## CuAlSn2As4 [I-42m], (112) surface
r2SCAN results
surface energy γ: 0.78 J/m2